First-principles data

We ran vdW-DF2 on SnGe (space group C2/m) (+1.6% biaxial strain in the (001) plane, other dimensions held) and found that its density of states within about 0.2 eV of the Fermi level is 0.058 states/eV per atom.
We ran r²SCAN on Fe2PtNi3 (space group P4/mmm) ((001)-plane biaxial strain: -2.4%) and found that its density of states within about 0.2 eV of the Fermi level is 0.847 states/eV per atom, its spin polarisation near the Fermi level is -59.26 % and its largest spin moment on one atom is 2.900 μB.
We ran GGA-PBEsol on Rb2TiBr5 (space group P4/mmm) and found that its density of states within about 0.2 eV of the Fermi level is 0.386 states/eV per atom, its spin polarisation near the Fermi level is 100 % and its largest spin moment on one atom is 0.743 μB.
When Ge2MnTe4 (space group R-3m) is calculated with r2SCAN+rVV10, the density of states within about 0.2 eV of the Fermi level is 0.417 states/eV per atom, the spin polarisation near the Fermi level is 59.36 % and the largest spin moment on one atom is 3.896 μB.
When RhPt5Ru4 (space group P4/mmm) is calculated with SOGGA (remark: doubtful), the density of states within about 0.2 eV of the Fermi level is 1.415 states/eV per atom.
When Ca4Zn2Al (space group R-3m) is calculated with HSE, the density of states within about 0.2 eV of the Fermi level is 0.569 states/eV per atom.
We ran TM on BaNi3 (space group R-3m) ((0001)-plane biaxial strain: -3%) and found that its density of states within about 0.2 eV of the Fermi level is 0.856 states/eV per atom and its mean Fermi velocity is 2.954 10⁵ m/s.
When Nb2TaAu2 (space group I4/mmm) is calculated with MS-PBEl, the density of states within about 0.2 eV of the Fermi level is 0.644 states/eV per atom.
When SrPtAu4 (space group P-6m2) (on the lattice of SrPtCu4) is calculated with GGA-PBEsol, the density of states within about 0.2 eV of the Fermi level is 0.183 states/eV per atom.
When Ti2HfVN4 (space group R3m) ((0001)-plane biaxial strain: -1.5%) is calculated with GGA-PBEsol, the density of states within about 0.2 eV of the Fermi level is 0.479 states/eV per atom, the energy relative to the unstrained cell is 7.357 meV/atom and the mean in-plane stress, positive in tension is -8.107 GPa.
When PtNi2Te3Se3 (space group R3) is calculated with rev-vdW-DF2, the density of states within about 0.2 eV of the Fermi level is 0.476 states/eV per atom.
We ran LAK on Ca2Pd3AgGa4 (space group P-4m2) ((001)-plane biaxial strain: +1%) and found that its density of states within about 0.2 eV of the Fermi level is 0.536 states/eV per atom.